With HSE06 ΔSCF on r2SCAN geometries, we obtain for an In atom (neighbours O at 2.06, 2.08, 2.18, 2.18 and 2.23 Å; nearest metal Ga at 3.12 Å; 1.93 Å from the defect) at an O vacancy (charge +2; the missing O was bonded to 1 In and 2 Ga; nearest metals In at 1.9 Å, Ga at 2.0 Å, Ga at 2.6 Å, Ga at 2.7 Å and In at 3.3 Å) in amorphous oxide of In and Ga in the atomic ratio 1:5 (remark: not checked against measurements; a learned potential made the glass; includes a lasting rearrangement of the glass; without the cell's charged background, about 0.2 eV higher per unit of positive charge) a ΔBE(In 3d) relative to the In mean in the defect-free film of 0.30 eV.
Calculations on a metal with a share of the trapped electrons at an O vacancy holding one H (charge -1; with two electrons trapped on metals) in amorphous oxide of In and Zn in the atomic ratio 1:5 with HSE06 ΔSCF on r2SCAN geometries (remark: not checked against measurements; a learned potential made the glass; without the cell's charged background, about 0.2 eV higher per unit of positive charge; most sites may ionize in a larger cell; some sites include a lasting rearrangement of the glass; most sites are probably less stable than at charge +1) yield an average In 3d chemical shift at 10 indium sites from the mean indium binding energy in the defect-free film of -0.59 eV, a lowest In 3d binding energy shift among 10 In sites with respect to the In average in the defect-free film of -0.84 eV, a highest In 3d core-level shift among 10 In sites, relative to the mean In 3d binding energy of the defect-free film of -0.26 eV, an average Zn 2p chemical shift at 22 zinc sites from the mean zinc binding energy in the defect-free film of 0.10 eV, a lowest Zn 2p binding energy shift among 22 Zn sites with respect to the Zn average in the defect-free film of -0.54 eV and a highest Zn 2p core-level shift among 22 Zn sites, relative to the mean Zn 2p binding energy of the defect-free film of 0.75 eV.
With r2SCAN ΔSCF, we obtain for an In atom (neighbours O at 2.07, 2.09, 2.21, 2.22, 2.26 and 2.47 Å; nearest metal Ga at 2.95 Å; 3.39 Å from the defect) at an O vacancy (charge +2; the missing O was bonded to 1 In and 2 Ga; nearest metals Ga at 1.8 Å, Ga at 2.3 Å, In at 2.5 Å, In at 3.1 Å and In at 3.4 Å) in amorphous oxide of In and Ga in the atomic ratio 1:1 (remark: not checked against measurements; a learned potential made the glass; without the cell's charged background, about 0.2 eV higher per unit of positive charge) a ΔBE(In 3d) relative to the In mean in the defect-free film of -0.01 eV.
Calculations on an In atom (with a share of the trapped electrons; neighbours O at 2.17, 2.21, 2.23, 2.34 and 2.37 Å; nearest metal Ga at 3.08 Å; 1.86 Å from the defect) at an O vacancy (charge 0; the missing O was bonded to 2 In and 1 Ga; nearest metals Ga at 1.5 Å, In at 1.9 Å, In at 2.4 Å, In at 3.2 Å and Ga at 3.3 Å) in amorphous oxide of In and Ga in the atomic ratio 2:1 with r2SCAN ΔSCF (remark: not checked against measurements; a learned potential made the glass) yield a ΔBE(In 3d) relative to the In mean in the defect-free film of -0.47 eV.